Crystal; Case; Method; Remark; Initial-state Zn 1s binding-energy shift (relative to its element's mean in the defect-free film) [eV]; Initial-state Zn 1s binding-energy shift (relative to the same atom without the defect) [eV]
amorphous InGaZnO4 with a low mass density of 5.24 g cm⁻³; "Zn atom (bonded to 3 O and 1 H; to 4 O without the defect; 1.89 Å from the defect) at an O vacancy holding two H (charge 0; as two H on metals; the missing O was bonded to 2 Ga and 2 Zn; nearest metals Ga at 1.8 Å, Zn at 2.1 Å, Ga at 2.7 Å, Zn at 2.7 Å and Zn at 3.6 Å)"; r2SCAN meta-GGA; "not checked against measurements; a learned potential made the glass; includes a lasting rearrangement of the glass; with the core hole its sign may differ"; 0.69; 0.02